Task: estimate the rev-vdW-DF2 result for CuCl adsorbed on Al-terminated θ-CuAl2(001) precovered with 15.7 Al per nm² (1.46 nm² cell) (remark: the surface itself rearranges; an adsorbed state may be short-lived; it may split as it lands).
Answer: nearest-neighbour Cu_ads–Al_surf distance 2.43 Å, nearest-neighbour Cl_ads–Al_surf distance 2.27 Å and d(Cu–Cl) in the adsorbate 2.47 Å